First-principles data

Within r²SCAN, an O vacancy with added H near the interface of orthorhombic Hf0.5Zr0.5O2(100) on amorphous SiO2 (3.0 Å into the orthorhombic Hf0.5Zr0.5O2 from interface 1) (remark: one site in one model; a nearby site is lower; a lower state of another sort isn't counted; the passivant doesn't stay bonded at the defect; its depth differs with its charge; not checked against measurements) is found to have a binding energy (positive if bound) relative to interstitial H 6.2 Å into the orthorhombic Hf0.5Zr0.5O2 (Fermi level at the VBM of orthorhombic Hf0.5Zr0.5O2) of 0.36 eV.